Computed values

GGA-PBEsol gives the band of the bend of OH bonded to La and Si (mixed with the bend of OH bonded to Si; Si-O stretch of OH bonded to Si; one mode per cell) at the reacting site before the step La-O-H* + HfCl4 → La-O-HfCl3* + HCl (earlier: LaCp3 binds at O-H and loses Cp as CpH, then H2O replaces the grafted group's Cp with OH, releasing CpH (twice)) on SiO2(101) (α-cristobalite, 4.9 single silanols/nm²) (lateral cell size 1.6 nm²) (remark: not checked against measurements; other bonds also changed, which the equation doesn't show; rough, from few k-points) an IR intensity per cell summed over both in-plane directions of 25 km/mol.
r²SCAN+rVV10 predicts that the band of the bend of NH bonded to two Si (2 modes per cell) at the reacting site before the step N-H* + SiCl4 → N-SiCl3* + HCl on β-Si3N4(0001) with 6.0 NH2/nm² and 6.0 NH/nm² (lateral cell size 1.5 nm²) (remark: not checked against measurements) has an infrared band strength per cell for out-of-plane polarisation of 20 km/mol.
rev-vdW-DF2 gives the band of the wag of H bonded to two B (mixed with the bend of BH bonded to B and Si; wag of BH2 bonded to B; the higher in wavenumber of 2 such; one mode per cell) at the reacting site after the step Si-H* + B2H6 → Si-B2H5* + H2 on 2×1-reconstructed (100) face of silicon with one hydrogen atom chemisorbed on every dimer atom (lateral cell size 1.2 nm²) (remark: not checked against measurements; the product may have lower forms) an infrared band strength per cell for out-of-plane polarisation of 0.0 km/mol.
rev-vdW-DF2 predicts that the band of the C-C stretch of CH3 bonded to C (mixed with the rock of CH3 bonded to C; the higher in wavenumber of 2 such; one mode per cell) at the reacting site before the step O-AlMe(OiPr)* + H2O → O-Al(OH)(OiPr)* + CH4 (earlier: AlMe2(OiPr) monomer binds at O-H and loses Me as CH4) on amorphous InGaZnO4 with a surface OH density of 6.9 nm⁻² (lateral cell size 1.2 nm²) (remark: not checked against measurements; one small patch, and a learned potential made the glass) has an infrared band strength per cell for out-of-plane polarisation of 1.1 km/mol.